According to r2SCAN molecular dynamics, one impact of a neutral 25 eV Ne atom on fluorinated m-HfO2(-111) (18.3 F/nm²) (θ = 0°, impact point 0.1 Å from the uppermost Hf atom, impact parameter 0.54 Å to an F at +1.8 Å and 0.10 Å to an Hf at 0 Å relative to the top, Ts = 0 K) (remark: one trajectory, not a mean) has a highest single-atom fluorine recoil energy in the target of 14.50 eV.